[r2SCAN] TaW2MoTcO15 (P21): magnetic moment per atom = 0.00 Bohr magnetons per atom